Calculated properties

With DD-RSH-CAM, we obtain for ScTaO4 (C2/m) a calculated energy gap of 6.85 eV.